compound & symmetry & theory & remark & formation energy [eV per atom] \\
\hline
Bi2InGaO6 & P-3m1 & DFT-PBEsol & doubtful: it includes the strain energy of another functional's geometry & -1.16 \\